{"formula": "Ca2Ta2O7 (calcium tantalum oxide)", "sg": "C2/m, monoclinic", "case": "Ni on the Ta site (Ni_Ta), growth conditions most conducive to defect formation", "xc": "r²SCAN with HSE06 band edges", "remark": "further charges may be stable", "formation energy with Fermi level at valence band top (charge -3) [eV]": 13.54, "formation energy with Fermi level at valence band top (charge -4) [eV]": 20.46}
{"formula": "Bi2O2(TeO3)", "sg": "Aem2", "case": "Te vacancy, in the growth that favours it most", "xc": "r²SCAN+rVV10 with HSE06 band edges", "remark": "further charges may be stable", "formation energy with Fermi level at valence band top (charge +2) [eV]": 2.41, "formation energy with Fermi level at valence band top (charge +1) [eV]": 3.64, "formation energy with Fermi level at valence band top (charge 0) [eV]": 5.13, "formation energy with Fermi level at valence band top (charge -1) [eV]": 6.40, "formation energy with Fermi level at valence band top (charge -2) [eV]": 8.01, "formation energy with Fermi level at valence band top (charge -4) [eV]": 11.17}
{"formula": "BaRh2Ge4S6", "sg": "Pbca, orthorhombic", "case": "P on the S site (P_S), 8c site (0.13, 0.22, 0.88), most favorable growth conditions for this defect", "xc": "r²SCAN with HSE06 band edges", "formation energy with Fermi level at valence band top (charge -1) [eV]": 1.78}
{"formula": "HgBeS2 (mercury beryllium sulfide)", "sg": "Pna21, orthorhombic", "case": "Cl on the S site (Cl_S), 4a (0.11, 0.16, 0.6), allowed μi giving the lowest defect ΔHf", "xc": "r²SCAN with HSE06 band edges", "remark": "further charges may be stable", "formation energy with Fermi level at valence band top (charge +1) [eV]": -0.83, "formation energy with Fermi level at valence band top (charge -1) [eV]": 3.89, "formation energy with Fermi level at valence band top (charge -2) [eV]": 6.96, "formation energy with Fermi level at valence band top (charge -3) [eV]": 9.96}
{"formula": "Cu2CdSnSe2S2", "sg": "C2, monoclinic", "case": "Al on the Sn site (Al_Sn), growth conditions most conducive to defect formation", "xc": "r²SCAN with HSE06 band edges", "formation energy with Fermi level at valence band top (charge 0) [eV]": 1.02, "formation energy with Fermi level at valence band top (charge -1) [eV]": 1.07}
{"formula": "SrCF", "sg": "C2/m, monoclinic", "case": "vacancy on the Sr sublattice (V_Sr), growth conditions most conducive to defect formation", "xc": "r²SCAN with HSE06 band edges", "remark": "further charges may be stable", "formation energy with Fermi level at valence band top (charge +1) [eV]": 1.83, "formation energy with Fermi level at valence band top (charge 0) [eV]": 4.04, "formation energy with Fermi level at valence band top (charge -1) [eV]": 8.28, "formation energy with Fermi level at valence band top (charge -2) [eV]": 11.73}
{"formula": "IrSbAs", "sg": "P21/c, monoclinic", "case": "vacancy on the Sb sublattice (V_Sb), growth conditions most conducive to defect formation", "xc": "r²SCAN with HSE06 band edges", "remark": "further charges may be stable", "formation energy with Fermi level at valence band top (charge 0) [eV]": 3.09, "formation energy with Fermi level at valence band top (charge -1) [eV]": 3.72, "formation energy with Fermi level at valence band top (charge -2) [eV]": 4.68}
{"formula": "Sc2GeSe4", "sg": "Fd-3m, cubic", "case": "F on the Se site (F_Se), growth conditions most conducive to defect formation", "xc": "r²SCAN+rVV10 with HSE06 band edges", "formation energy with Fermi level at valence band top (charge +1) [eV]": 0.65, "formation energy with Fermi level at valence band top (charge 0) [eV]": 1.87}
{"formula": "CaGa2Se4 (calcium gallium selenide)", "sg": "Fddd, orthorhombic", "case": "Ga self-interstitial (Ga_i), growth conditions most conducive to defect formation", "xc": "r²SCAN with HSE06 band edges", "remark": "further charges may be stable", "formation energy with Fermi level at valence band top (charge +3) [eV]": -0.70, "formation energy with Fermi level at valence band top (charge +2) [eV]": -0.14, "formation energy with Fermi level at valence band top (charge +1) [eV]": 0.00}
{"formula": "V2O5 (vanadium oxide)", "sg": "Cc, monoclinic", "case": "interstitial H atom (H_i), growth conditions most conducive to defect formation", "xc": "r²SCAN with HSE06 band edges", "remark": "further charges may be stable", "formation energy with Fermi level at valence band top (charge +1) [eV]": -2.38, "formation energy with Fermi level at valence band top (charge 0) [eV]": 0.22}
{"formula": "NaPO3", "sg": "P-1, triclinic", "case": "Sr on the Na site (Sr_Na), Wyckoff position 2i (0.42, 0.74, 0.7), at the chemical potential limit that most favours the defect", "xc": "r²SCAN with HSE06 band edges", "formation energy with Fermi level at valence band top (charge +1) [eV]": -2.89, "formation energy with Fermi level at valence band top (charge 0) [eV]": 2.81, "formation energy with Fermi level at valence band top (charge -1) [eV]": 7.19}
{"formula": "Cu3AsS4", "sg": "I-42m, tetragonal", "case": "Mo on the As site (Mo_As), growth conditions most conducive to defect formation", "xc": "r²SCAN with HSE06 band edges", "formation energy with Fermi level at valence band top (charge 0) [eV]": 1.45, "formation energy with Fermi level at valence band top (charge -1) [eV]": 1.47}
{"formula": "alpha-SrCN2", "case": "Si on the N site (Si_N), 4c site (0.42, 0.25, 0.32), most favorable growth conditions for this defect", "xc": "r²SCAN with HSE06 band edges", "remark": "further charges may be stable", "formation energy with Fermi level at valence band top (charge +1) [eV]": 2.70, "formation energy with Fermi level at valence band top (charge 0) [eV]": 4.33, "formation energy with Fermi level at valence band top (charge -1) [eV]": 6.81}
{"formula": "stibioclaudetite (SbAsO3)", "case": "Se on the As site (Se_As), growth conditions most conducive to defect formation", "xc": "r²SCAN+rVV10 with HSE06 band edges", "formation energy with Fermi level at valence band top (charge +1) [eV]": 0.04, "formation energy with Fermi level at valence band top (charge 0) [eV]": 3.06, "formation energy with Fermi level at valence band top (charge -1) [eV]": 5.21, "formation energy with Fermi level at valence band top (charge -2) [eV]": 8.76, "formation energy with Fermi level at valence band top (charge -3) [eV]": 11.97}
{"formula": "Dy3AgGeS7", "sg": "P63", "case": "Fe dopant on a Dy site, under the most favorable growth conditions for the defect", "xc": "r²SCAN with HSE06 band edges", "formation energy with Fermi level at valence band top (charge +3) [eV]": 1.17, "formation energy with Fermi level at valence band top (charge +2) [eV]": 1.16, "formation energy with Fermi level at valence band top (charge +1) [eV]": 1.40, "formation energy with Fermi level at valence band top (charge 0) [eV]": 1.68, "formation energy with Fermi level at valence band top (charge -1) [eV]": 2.65, "formation energy with Fermi level at valence band top (charge -2) [eV]": 5.02}
{"formula": "ZrS2 (zirconium sulfide)", "sg": "R-3m, rhombohedral", "case": "vacancy on the Zr sublattice (V_Zr), growth conditions most conducive to defect formation", "xc": "r²SCAN+rVV10 with HSE06 band edges", "remark": "further charges may be stable", "formation energy with Fermi level at valence band top (charge 0) [eV]": 3.36, "formation energy with Fermi level at valence band top (charge -1) [eV]": 4.84, "formation energy with Fermi level at valence band top (charge -2) [eV]": 5.67, "formation energy with Fermi level at valence band top (charge -3) [eV]": 7.70, "formation energy with Fermi level at valence band top (charge -4) [eV]": 8.53}
{"formula": "CuBeGaSe3 (copper beryllium gallium selenide)", "sg": "Cm, monoclinic", "case": "Ga antisite on the Cu site (Ga_Cu), growth conditions most conducive to defect formation", "xc": "r²SCAN with HSE06 band edges", "remark": "further charges may be stable", "formation energy with Fermi level at valence band top (charge +2) [eV]": 0.15, "formation energy with Fermi level at valence band top (charge +1) [eV]": 1.14, "formation energy with Fermi level at valence band top (charge 0) [eV]": 2.15}
{"formula": "Ga2SbSe4", "sg": "P4/nnc, tetragonal", "case": "vacancy on the Ga sublattice (V_Ga), Wyckoff position 4d (0.25, 0.75, 0), growth conditions most favorable for the defect", "xc": "r²SCAN+rVV10 with HSE06 band edges", "formation energy with Fermi level at valence band top (charge -1) [eV]": 3.25, "formation energy with Fermi level at valence band top (charge -3) [eV]": 4.24}
{"formula": "Cu2ZnIn2S5 (copper zinc indium sulfide)", "sg": "Cm, monoclinic", "case": "Sn on the In site (Sn_In), 2a (0.6, 0, 0.6), allowed μi giving the lowest defect ΔHf", "xc": "r²SCAN with HSE06 band edges", "formation energy with Fermi level at valence band top (charge +1) [eV]": -0.25, "formation energy with Fermi level at valence band top (charge 0) [eV]": 0.83, "formation energy with Fermi level at valence band top (charge -1) [eV]": 2.20}
{"formula": "Na3NdSc2Te6", "sg": "C2/m", "case": "Na on Nd's site, in the growth that favours it most", "xc": "r²SCAN+rVV10 with HSE06 band edges", "remark": "further charges may be stable", "formation energy with Fermi level at valence band top (charge -1) [eV]": 1.19, "formation energy with Fermi level at valence band top (charge -2) [eV]": 1.34}
{"formula": "tetradymite-type Sb2Te2Se", "sg": "R-3m, rhombohedral", "case": "Te antisite on the Sb site (Te_Sb), growth conditions most conducive to defect formation", "xc": "r²SCAN+rVV10 with HSE06 band edges", "remark": "further charges may be stable", "formation energy with Fermi level at valence band top (charge +1) [eV]": 0.48, "formation energy with Fermi level at valence band top (charge 0) [eV]": 0.79, "formation energy with Fermi level at valence band top (charge -1) [eV]": 1.06}
{"formula": "Bi3InMo2O12 (bismuth indium molybdenum oxide)", "sg": "C2/c, monoclinic", "case": "vacancy on the Mo sublattice (V_Mo), growth conditions most conducive to defect formation", "xc": "r²SCAN with HSE06 band edges", "remark": "further charges may be stable", "formation energy with Fermi level at valence band top (charge +1) [eV]": 3.80, "formation energy with Fermi level at valence band top (charge 0) [eV]": 5.67, "formation energy with Fermi level at valence band top (charge -1) [eV]": 7.03, "formation energy with Fermi level at valence band top (charge -2) [eV]": 8.82, "formation energy with Fermi level at valence band top (charge -3) [eV]": 11.29, "formation energy with Fermi level at valence band top (charge -4) [eV]": 13.35}
{"formula": "Y4Si2O7S3", "sg": "I41/amd, tetragonal", "case": "vacancy on the Si sublattice (V_Si), growth conditions most conducive to defect formation", "xc": "r²SCAN with HSE06 band edges", "remark": "further charges may be stable", "formation energy with Fermi level at valence band top (charge +2) [eV]": 5.97, "formation energy with Fermi level at valence band top (charge 0) [eV]": 5.17, "formation energy with Fermi level at valence band top (charge -2) [eV]": 6.72, "formation energy with Fermi level at valence band top (charge -4) [eV]": 9.96}
{"formula": "TmAcWO6 (thulium actinium tungsten oxide)", "sg": "P312, trigonal", "case": "Mg on the Ac site (Mg_Ac), growth conditions most conducive to defect formation", "xc": "r²SCAN with HSE06 band edges", "formation energy with Fermi level at valence band top (charge 0) [eV]": 3.44, "formation energy with Fermi level at valence band top (charge -1) [eV]": 4.56}